Calculated properties

1. La8NiRh5 (I-4): DFT-r2SCAN net spin moment 0.0 μB per atom
2. nickel oxide (Ni11O12) (C2/m): r2SCAN+U (remark: the magnetic order is undecided) net spin moment 0.1 μB per atom
3. BaSnP2S6 (P2_1): DFT-r2SCAN net spin moment 0.0 μB per atom
4. Ca2NiSbO6 (P-1): r2SCAN+U (remark: the magnetic order is undecided) net spin moment 0.1 μB per atom
5. CuGe2O5 (Pnma): DFT-HSE06 net spin moment 0.0 μB per atom
6. calcium tin oxide (Ca9Sn3O2) (P-3m1): DFT-r2SCAN net spin moment 0.0 μB per atom
7. MgRu intermetallic (P4/mmm): DFT-r2SCAN (remark: the magnetic order is undecided) net spin moment 0.0 μB per atom
8. CuAsTe2 (Pnma): HSE06+D3 net spin moment 0.0 μB per atom
9. mercury cadmium zinc selenide (Hg2CdZnSe4) (P-42m): DFT-r2SCAN net spin moment 0.0 μB per atom
10. FeNiPtCu intermetallic (Pmmm): DFT-r2SCAN net spin moment 1.1 μB per atom
11. Sn2GeTe3 (Cmc2_1): r2SCAN+rVV10 net spin moment 0.0 μB per atom
12. calcium hafnium zirconium nitride (CaHfZrN3) (C2/m): DFT-PBEsol net spin moment 0.0 μB per atom